formula & space group & system & method & remark & result \\
\hline
NbWSe$_4$ & Cm & two-dimensional structure, 2-layer stack & PBE+D3(BJ) & - & cleavage energy 0.7 J/m2 \\
YZn$_5$ & P6/mmm & substitutional Lu impurity at the Y site (Lu$_{\mathrm{Y}}$), 25% Lu substitution & DFT (PBE) & - & density of states within about 0.4 eV of the Fermi level 0.333 states/eV per atom \\
Li$_2$ClI (11-20) surface & R-3m & slab thickness = 10.0 Å & RPBE & - & calculated band gap 3.7 eV \\
Ge₄SSeTe₂ & No. 6 & 2D form, 1L & rev-vdW-DF2 & - & ionization energy 4.4 eV \\
SnSi2C3 & P3m1 & neutral Sn vacancy, 24-atom cell & DFT (PBE) & doubtful: the moment doesn't fit the electron count, so bands are partly filled on this k-mesh & net spin moment of the cell 1.124 μB; largest spin moment on one atom 0.351 μB \\
ZrMoN$_2$ (11-20) surface & P-6m2 & slab thickness = 6.0 Å & DFT (PBE) & - & surface energy 1.6 J/m2 \\
GeSi5N8 & I-4 & Sb substituting for Si (site 2 of 2), 1 in 10 & DFT (PBE) & - & lattice constant a 6.636 Å; lattice constant c 6.761 Å; mean distance from the doped site to its 4 nearest neighbours 2.115 Å; change in volume per atom 4.843 % \\
ScInN$_2$ & R-3m & - & DFT (PBE) & - & mean electron mass 0.71 m_e \\